## orthorhombic O4 V3 in Fdd2
DFT-r2SCAN results
largest atomic moment: 1.58 μB
size of the spin polarisation at Fermi level: 0.00 %

## orthorhombic Bi1 Ir1 O5 Y1 in Pnma
r2SCAN+rVV10 results
remark: the magnetic order is undecided
largest atomic moment: 0.06 μB
magnetisation: 0.01 T
size of the spin polarisation at Fermi level: 14 %
lead of parallel spins over the best other order: 2 meV per magnetic atom

## tetragonal Fe2 Mg1 Ti4 in I4/mmm
DFT-r2SCAN results
largest atomic moment: 2.40 μB
magnetisation: 0.00 T
size of the spin polarisation at Fermi level: 0.00 %
lead of parallel spins over the best other order: -41 meV per magnetic atom

## rhombohedral Hf1 Ni2 O6 Pb1 in R3
r2SCAN+U results
largest atomic moment: 1.68 μB
magnetisation: 0.00 T
lead of parallel spins over the best other order: -26 meV per magnetic atom

## Cu3O4 in Pm-3n
r2SCAN+U results
remark: the magnetic order is undecided
largest atomic moment: 0.45 μB
magnetisation: 0.02 T
size of the spin polarisation at Fermi level: 16 %
lead of parallel spins over the best other order: -17 meV per magnetic atom

## orthorhombic Be3 Mn5 Si7 in Fmm2
DFT-r2SCAN results
remark: the magnetic order is undecided
largest atomic moment: 0.70 μB
magnetisation: 0.07 T
size of the spin polarisation at Fermi level: 93 %
lead of parallel spins over the best other order: 8 meV per magnetic atom

## orthorhombic Cd1 Mn1 Se2 in Pna2₁
r2SCAN+rVV10 results
largest atomic moment: 4.24 μB
magnetisation: 0.00 T
lead of parallel spins over the best other order: -76 meV per magnetic atom

## monoclinic Co1 Mn1 Na1 Rb1 Se3 in C2/m
DFT-r2SCAN results
largest atomic moment: 4.11 μB
magnetisation: 0.00 T
lead of parallel spins over the best other order: -188 meV per magnetic atom

## monoclinic Cu7 Na11 O12 in Cm
r2SCAN+U results
largest atomic moment: 0.62 μB
magnetisation: 0.00 T
lead of parallel spins over the best other order: -5 meV per magnetic atom

## tetragonal Fe6 Ge6 H8 Hf7 in I4/mmm
DFT-r2SCAN results
remark: the magnetic order is undecided
largest atomic moment: 2.77 μB
magnetisation: 0.20 T
size of the spin polarisation at Fermi level: 7 %
lead of parallel spins over the best other order: -10 meV per magnetic atom

## orthorhombic O6 Ru1 Ti2 in Pmn2₁
DFT-r2SCAN results
largest atomic moment: 1.04 μB
magnetisation: 0.00 T
size of the spin polarisation at Fermi level: 0.00 %

## hexagonal Bi1 O7 Ru1 Ta1 in P6₃mc
r2SCAN+rVV10 results
largest atomic moment: 0.69 μB
magnetisation: 0.00 T
lead of parallel spins over the best other order: -7 meV per magnetic atom

## Mo4SeF16 in P-1
r2SCAN+U+rVV10 results
largest atomic moment: 1.74 μB
magnetisation: 0.00 T
lead of parallel spins over the best other order: -6 meV per magnetic atom

## tetragonal Co1 O6 P1 Sb1 in I4₁/amd
r2SCAN+U+rVV10 results
largest atomic moment: 2.55 μB
magnetisation: 0.00 T
lead of parallel spins over the best other order: -5 meV per magnetic atom

## rhombohedral Nb3 U1 in R-3m
DFT-r2SCAN results
largest atomic moment: 0.42 μB
magnetisation: 0.08 T
size of the spin polarisation at Fermi level: 8 %
lead of parallel spins over the best other order: 47 meV per magnetic atom

## monoclinic Al1 B1 O4 V1 in P2₁/c
r2SCAN+U results
largest atomic moment: 2.16 μB
magnetisation: 0.00 T
lead of parallel spins over the best other order: -101 meV per magnetic atom